Calculated properties

| compound | symmetry | system | theory | remark | atomic volume [Å3/atom] |
|---|---|---|---|---|---|
| LaYScGaC | Pmmm, No. 47 | ε_biax = -0.8% in the (001) plane | PBEsol | - | 22 |
| BaSrSb2O6 | Cm, No. 8 | - | MS1 | - | 15 |
| CoPt5Si3 (cobalt platinum silicide) | I-4m2, No. 119 | - | PET-OMat-S (machine-learned potential) | - | 15 |
| Sc2MnAg | P4/mmm | - | PBEsol | - | 17 |
| Mn-Pd compound MnPd5 | Amm2, No. 38 | +0.75% [100] uniaxial strain | PBEsol | - | 14 |
| Ti-Mo compound TiMo8 | I4/mmm, No. 139 | - | r2SCAN | - | 16 |
| C12H10Cl2ZnN2O4 | P-1, No. 2 | -1.5% [100] uniaxial strain | rVV10 | doubtful: the cell isn't fully relaxed | 10 |
| ZnMg4SeTe4 | Imm2, No. 44 | - | r2SCAN | - | 31 |